Simulation summary

Calculations on a (110)-oriented Y₂Ni₃ surface in Cmce, orthorhombic (thickness t = 8.8 Å) with MS0 (remark: doubtful: it includes the strain energy of another functional's geometry) yield a surface energy per unit area of 1.60 J/m².